alpha-Al<sub>2</sub>O<sub>3</sub> (R-3c, No. 167), lanthanum-lanthanum pair (La<sub>Al</sub>–La<sub>Al</sub>), charge -1, spin 1/2, about C1 symmetry, nucleus: Al with 6 O at 1.80 to 2.06 Å, 3.39 Å from the atom with the most spin by r2SCAN on HSE06 geometries (remark: the isotropic part lacks core polarization) => isotropic ²⁷Al hyperfine coupling a 35.8 MHz, axial ²⁷Al hyperfine coupling b (A∥ = a + 2b) 1.14 MHz
H-abstraction step Mo((CH<sub>3</sub>)<sub>3</sub>CN)2(N(CH<sub>3</sub>)<sub>2</sub>)2* → Mo((CH<sub>3</sub>)<sub>3</sub>CN)2(CH<sub>3</sub>NCH<sub>2</sub>)(N(CH<sub>3</sub>)<sub>2</sub>)* + H* on Mo(110) with a CH<sub>3</sub> precoverage of 5.7 per nm², lateral cell area: 1.75 nm² by harmonic transition-state theory on r2SCAN+rVV10//rev-vdW-DF2 (remark: the same calculation in rev-vdW-DF2 missed its lab check on clean surfaces' barriers; getting through the layer probably has a higher barrier; may be too fast, as any rise to the separated fragments isn't counted) => log10 of the forward rate constant in s⁻¹ (200 °C) 0.7, log10 of the forward rate constant in s⁻¹ (300 °C) 1.6, log10 of the forward rate constant in s⁻¹ (400 °C) 2.2, log10 of the reaction probability per collision from the gas (300 °C, if the layer doesn't block it) -9.2
near-interface Ge dangling bond (back bonds: 2 Ge, 1 O) in SiO<sub>2</sub> on Ge(001), 0.6 Å into the Ge from interface 1, total charge +1, reaction: Ge-H → bare Ge + H in a nearby bond by r2SCAN + transition-state theory with a kT/h prefactor (remark: one path at one site in one model; a carrier stays in the bands, so the reacting atoms have another charge; not checked against measurements) => log10 of the zero-point-corrected forward rate per second (at 125 °C) -8.9, log10 of the zero-point-corrected forward rate per second (at 400 °C) 0.2, log10 of the zero-point-corrected reverse rate per second (at 125 °C) 6.4, log10 of the zero-point-corrected reverse rate per second (at 400 °C) 9.3
α-cristobalite SiO2(101) with 4.9 single silanols per nm², band of the umbrella of CH3 bonded to O (3 modes per cell) at the reacting site before the step O-Hf(OMe)3* → O-HfH(OMe)2* + H2C=O (earlier: Hf(OMe)4 monomer binds at O-H and loses OMe as MeOH), 1.6 nm² cell by r2SCAN+rVV10 (remark: such values missed their lab check in r2SCAN+rVV10) => harmonic wavenumber (intensity-weighted mean) 1469 cm-1, harmonic wavenumber with D in place of H 1097 cm-1
gaseous RhCl4, name: rhodium tetrachloride by G0W0@ωB97X-D3(BJ)//ωB97X-D3(BJ) (remark: not checked against measurements) => binding energy of occupied level 7 (counted from the highest, with levels of like energy grouped) 12.7 eV, binding energy of occupied level 8 (counted from the highest, with levels of like energy grouped) 13.0 eV, binding energy of occupied level 9 (counted from the highest, with levels of like energy grouped) 13.3 eV, binding energy of occupied level 10 (counted from the highest, with levels of like energy grouped) 14.0 eV, binding energy of occupied level 11 (counted from the highest, with levels of like energy grouped) 14.2 eV, binding energy of occupied level 12 (counted from the highest, with levels of like energy grouped) 14.6 eV
elementary step HI* → H* + I* on the (110) surface of RhAl terminated by both Al and Rh, pre-covered with 4.9 I per nm², lateral cell area: 1.01 nm² by optB88-vdW//rev-vdW-DF2 (remark: not checked against measurements; an adsorbed state may be short-lived) => reaction energy (each species adsorbed separately) -1.05 eV
a-Ta<sub>2</sub>O<sub>5</sub> (4.7 OH/nm²), C atom (in C8H20N2OTa; bonded to 2 H, N and C; C-N 1.47 Å, C-C 1.52 Å) of the adsorbed product of the step O-Ta(NtBu)(NEt2)2* + H2O → O-Ta(NtBu)(NEt2)(OH)* + HNEt2 (earlier: Ta(NtBu)(NEt2)3 binds at O-H and loses NEt2 as HNEt2), adsorbate coverage of 0.79 per nm² by r2SCAN ΔSCF on r2SCAN+rVV10 geometries (remark: not checked against measurements; one small patch, and a learned potential made the glass; the surface is metastable, as it has a lower form; the product may have lower forms) => core-level C 1s binding-energy shift (relative to C bonded to 2 H, N and C in gaseous Ta(NtBu)(NEt2)3, a mean over 6 such atoms) -0.04 eV, initial-state part of the C 1s shift (relative to C bonded to 2 H, N and C in gaseous Ta(NtBu)(NEt2)3, a mean over 6 such atoms) 0.73 eV, final-state (screening) part of the C 1s shift (relative to C bonded to 2 H, N and C in gaseous Ta(NtBu)(NEt2)3, a mean over 6 such atoms) -0.77 eV
AgCl bulk phase (Fm-3m), etch reaction AgCl(s) + CO(g) → AgCl(CO)(g) by RPBE//r2SCAN+rVV10 (remark: only r2SCAN+rVV10 has a lab check's verdict) => overall reaction energy per atom removed -0.10 eV
amorphous In-Ga-Zn-O (In:Ga:Zn = 3:2:1), O atom (neighbours Ga at 1.86 Å (which has 4 O), In at 2.14 Å (5 O), In at 2.17 Å (5 O); 2.06 Å from the defect) at an O vacancy (charge +2; the missing O was bonded to 3 In; nearest metals In at 2.0 Å, In at 2.3 Å, In at 2.4 Å, Ga at 3.1 Å and Ga at 3.4 Å), smeared by 1 eV, energy axis anchored to the peak position measured for ZnO by LAK with a full core hole on r2SCAN geometries (remark: such values missed their lab check; a learned potential made the glass) => onset of the O K-edge absorption (where the cross-section reaches 0.25 Mb) 531.59 eV, centroid of the O K-edge absorption (over 528 to 548 eV) 538.41 eV, peak energy of the O K-edge absorption (1st of 3 peaks) 533.7 eV, peak energy of the O K-edge absorption (2nd of 3 peaks) 539.6 eV, peak energy of the O K-edge absorption (3rd of 3 peaks) 542.4 eV
interstitial oxygen in amorphous indium zinc oxide (In:Zn = 1:3), mean across sites by DFT-r2SCAN (remark: a learned potential made the glass; not checked against measurements; it may sooner change its charge at most sites; a lower hop is often missed) => lowest single-hop barrier (charge 0, the O-O bond passes to another pair of O) 1.02 eV
gaseous TaEt, name: ethyltantalum by binary-encounter-Bethe (BEB) theory on G0W0 levels//ωB97X-D3(BJ) (remark: not checked against measurements) => total electron-impact ionization cross section at 50 eV 14.0 Å², total electron-impact ionization cross section at 70 eV 13.9 Å², total electron-impact ionization cross section at 100 eV 13.0 Å², total electron-impact ionization cross section at 200 eV 9.76 Å², total electron-impact ionization cross section at 500 eV 5.53 Å², total electron-impact ionization cross section at 1000 eV 3.30 Å²
the aqueous cleavage of the Si-O bond of Si(OH)3-OGe(OH)3 (a cluster model of SiGe's oxide) by H2PO4⁻, 3 further explicit waters, etchant at 1 mol/L, associative path by B3LYP-D4/C-PCM (remark: this method missed its lab check) => Gibbs energy rise at 25 °C (between the two points that set ωB97M-V's barrier) 69.8 kJ/mol
abstraction reaction GaF<sub>3</sub> + GeH<sub>3</sub> → GaF<sub>2</sub> + GeH<sub>3</sub>F in the gas phase by ωB97X-D3(BJ) => Hirshfeld charge on the Ga in the first product 0.60 e, Ge-F distance (new bond in the second product) 1.75 Å, Ge-F Mayer bond order (new bond in the second product) 0.92, Hirshfeld charge on the Ge in the second product 0.41 e
reactant complex of the gas-phase abstraction Ti(CH3)2Cp2 + O → Ti(CH2)(CH3)Cp2 + OH, triplet state by r2SCAN-D4//ωB97X-D3(BJ) (remark: not checked against measurements) => enthalpy at 298 K relative to the separated reactants -12.1 kJ/mol
Si(111), with one H on each top Si atom, ordered monolayer of the alkene C13H24 (Si-H* + R-CH=CH2 → Si-CH2CH2R*, R = undec-10-enyl), 5.21 molecules per nm², 2 per cell by BEEF-vdW on rev-vdW-DF2 geometries (remark: not checked against measurements) => reaction energy per molecule (from the uncoated surface and the gas, negative if favourable) -0.85 eV
antipolar orthorhombic Pbca HfO<sub>2</sub> with cation fractions of 3.12% barium and 6.25% niobium, cell and ions relaxed to zero stress, single Hf<sub>29</sub>Nb<sub>2</sub>BaO<sub>64</sub> SQS cell by DFT-r2SCAN (remark: not checked against measurements) => computed band gap (counting any defect levels) 3.12 eV